Calculated properties

## gas-phase reaction RuCp2 + SiH(NH2)3 → RuHCp + Si(NH2)3(cyclo[CHCHCHCHCH]), second reactant: a molecular model of a hydride on nitride; surface modeled: silicon nitride
transition-state theory with Eckart tunneling on PW6B95-D3(BJ)//ωB97X-D3(BJ) results
remark: not checked against measurements; in ωB97M-V at 300 °C it's limited by the products' separation, so only an upper bound; another of the model's groups binds in the highest saddle, which may lie too low
log10 k_HPL at 100 °C (k in cm³/molecule/s): -55.5
log10 k_HPL at 200 °C (k in cm³/molecule/s): -45.1
log10 k_HPL at 300 °C (k in cm³/molecule/s): -38.4
log10 k_HPL at 400 °C (k in cm³/molecule/s): -33.7

## rutile O2Sn (space group P42/mnm), Al_Sn-V_O pair, lowest-energy configuration for each charge state
DD-r2SCAN results
remark: not checked against measurements
Ω_rel for q = +1 with EF at the valence-band maximum: -6.3 Å^3
relaxation volume in charge state +1 with the Fermi level at the conduction band minimum: 2.3 Å^3
dE_f/dε_∥ ((001) biaxial strain, tension positive, charge state +1, EF = E_VBM): 112 meV/%
formation energy strain slope, uniaxial tension ∥ [100], q = +1, EF − E_VBM = 0: 22 meV/%

## wurtzite GaN doped with 8.33% Y on the cation sites, (0001) film, +2% biaxial strain, one Ga44Y4N48 SQS
PBEsol results
remark: not checked against measurements
longitudinal acoustic velocity along c (open circuit): 7.19 km/s

## AsGa (space group F-43m), (111)[11-2] shear test under a steady hydrostatic tensile preload of 2 GPa, otherwise free to deform, stress and strain zeroed after preloading
PBEsol results
true stress in shear at 1.4% strain: 0.48 GPa
true stress in shear at 3.5% strain: 1.15 GPa
true stress in shear at 7% strain: 2.17 GPa
true stress in shear at 10.5% strain: 3.04 GPa
true stress in shear at 14% strain: 3.78 GPa
true stress in shear at 17.5% strain: 4.36 GPa

## P dopant on the N sublattice at the (11-20)-plane 180° domain wall in wurtzite AlN, armchair inversion domain boundary, defect charge state 0, one defect per 107 Å² of wall area, wall kept planar as it moves
PBEsol on r2SCAN+rVV10 geometries results
remark: not checked against measurements
energy barrier for the domain wall to step through the defect in the easier direction: 1.662 eV
Eb (wall step through the defect, harder direction): 1.662 eV
overall migration barrier of the domain wall past the defect in the easier direction: 2.042 eV
overall activation energy for the domain wall to cross the defect, harder direction: 2.042 eV
intrinsic domain-wall motion barrier (no defect) for the same wall area: 1.873 eV

## low-density amorphous InGaZnO4 (4.75 g/cm³), In atom (with a share of the trapped electrons; neighbours O at 2.15, 2.18 and 2.19 Å; nearest metal Ga at 2.77 Å; 1.6 Å from the defect) at an O vacancy (charge 0; the missing O was bonded to 1 In and 1 Ga; nearest metals In at 1.6 Å, Ga at 1.6 Å, In at 3.2 Å, Zn at 3.6 Å and Ga at 3.8 Å)
r2SCAN ΔSCF results
remark: not checked against measurements; a learned potential made the glass
In 3d core-level shift (CLS) from the mean In binding energy in the pristine film: 0.21 eV

## amorphous oxide with a metal composition of In:Ga:Zn = 3:1:2, O atom (bonded to 2 In and 1 Ga; 3.14 Å from the defect) at interstitial H (charge -1; as H on metal; nearest metals Zn at 1.6 Å, Zn at 1.7 Å, Ga at 3.1 Å, In at 3.3 Å and In at 3.3 Å)
r2SCAN results
remark: such values missed their lab check; a learned potential made the glass; usually not the lowest form at this charge
C_Q(¹⁷O): 5.21 MHz
quadrupolar asymmetry parameter ηQ: 0.27

## hydroxylated hexagonal La2O3(0001), with 10.0 OH per nm², band of the bend of OH bonded to three La (mixed with the bend of OH bonded to two La; the 4th highest in wavenumber of 6 such; 5 modes per cell), 1.2 nm² cell
rev-vdW-DF2 results
remark: such values missed their lab check in r2SCAN+rVV10; one of several forms of this termination
intensity-weighted average harmonic wavenumber: 619 cm^-1

## clean Ru(0001), reaction Ru(dmbd)(CO)3 → C9H9O3Ru* + H* (by C-H scission; Ru(dmbd)(CO)3 = tricarbonyl(2,3-dimethylbutadiene)ruthenium) at a full inhibitor layer of butanal (bound by butanal → C4H7O* + ½ H2; 3.8 per nm²), 1.57 nm² supercell
r2SCAN+rVV10 results
remark: not checked against measurements; a product has no bond to the surface, and might desorb; the inhibitors move aside, over an unknown barrier
reaction energy from the separated reactants to the adsorbed products: 0.48 eV

## dimerized Si(100) (2×1) fully covered by OH/H pairs, one per dimer, with the OH groups in line along one side of the row, C atom (in C6H16HfN2; bonded to 3 H and C; one of 2 alike) of the adsorbed product of the step O-H* + O-Hf(NEtMe)3* → (O)2Hf(NEtMe)2* + HNEtMe (earlier: Hf(NEtMe)4 binds at O-H and loses NEtMe as HNEtMe), adsorbed at a surface density of 0.85 × 10¹⁴ per cm²
HSE06 ΔSCF on r2SCAN+rVV10 geometries results
remark: its lab check passed, but had no case like this; the product may have lower forms
BE(C 1s) relative to E_vac of the surface prior to adsorption (single-line experimental calibration): 289.43 eV

## Al3Sc (space group Pm-3m), P diffusing interstitially, p(PH3) = p(H2) = 1 bar, assuming a dilute solution and no compound formation
r2SCAN+rVV10 + harmonic transition-state theory on rescaled r2SCAN geometries and vibrations results
remark: not checked against measurements
log10 P (permeability in atoms/m/s, T = 100 °C): -24.9
log10 P (permeability in atoms/m/s, T = 400 °C): -3.4
log10 P (permeability in atoms/m/s, T = 800 °C): 6.7

## α-Ge, As diffusing interstitially, path: the lowest for long-range travel, charge 0
DD-r2SCAN results
remark: a rival form or path lies close; the same calculation in r2SCAN missed its lab check
ΔP_min, lowest principal value of the transition-state elastic dipole tensor less the orientational average of the ground-state one (P > 0 for expansion): -5.6 eV
second-largest eigenvalue of the migration dipole tensor P_sad − ⟨Pgs⟩, ground state averaged over its orientations, positive sign for dilation: -2.1 eV
highest principal value of the activation elastic dipole tensor (saddle point minus orientation-averaged ground state, positive for expansion): 9.3 eV